Compound  Case  Functional  d(P-Si) of the new bond, product [Å]  d(Cl-Si) of the new bond, product [Å]
bare Si(111)-(2×2) surface with adatoms  reaction PCl3(g) → PCl2* + Cl* (dissociative adsorption; PCl2 goes to the Si adatom and Cl to the Si rest atom) at an adatom and the nearest rest atom (bare Si and bare Si), 1.54 nm² cell  r2SCAN+rVV10  2.31  2.09